Computed values

PBEsol ΔSCF on r2SCAN+rVV10 geometries run on (101)-oriented α-cristobalite SiO2 with a single-silanol surface concentration of 4.9 × 10¹⁴ cm⁻², C atom (in a molecule with no bond to the surface; bonded to 2 C and S) of intact adsorbed PhSH, coverage 0.61 per nm² (remark: its lab check passed, but had no case like this) finished: core-level C 1s binding energy (from the vacuum level of the adsorbate-free surface, calibrated to one measured line) = 291.22 eV